a collision-limit estimate on CCSD(T)//PBE0-D3(BJ) with Lindemann falloff run on gas-phase reaction MoOI3 → MoOI2 + I (remark: not checked against measurements) finished: log₁₀ k_ub (s⁻¹), upper bound at T = 300 °C and p(N2) = 100 Pa = -4.2
a collision-limit estimate on ωB97M(2)//PBE0-D3(BJ) with Lindemann falloff run on gas-phase reaction CH3CCN(CH3)CH3 → CH3N(CH3)CCCH2 + H (remark: not checked against measurements) finished: log₁₀ k_ub (s⁻¹), upper bound at T = 300 °C and p(N2) = 100 Pa = -16.8